First-principles data

formula & symmetry & functional & heat of formation [eV atom⁻¹] \\
\hline
Au2CmBr5 & No. 2 & r2SCAN+rVV10 & -1.05 \\
La2MnNiO6 & No. 148 & r2SCAN+U & -2.75 \\
AsKN2 & No. 122 & DFT (r2SCAN) & -0.02 \\
BiO5Ru2 & No. 62 & r2SCAN+rVV10 & -1.19 \\